First-principles data

ωB97M-V/SMD//B3LYP-D4 run on the first intermediate in the aqueous oxidation of the Si-Sb bond of SiH2(OH)-SbH2 (a cluster model of antimony-doped silicon) by H2O2, 3 further explicit waters, etchant at 1 mol/L, multistep oxidation; at this point: adduct finished: WBI of the Si–Sb bond to the leaving group = 0.88, intrinsic atomic orbital partial charge on the central silicon atom = 0.92 e, charge of the departing Sb atom in the intrinsic atomic orbital basis = 0.08 e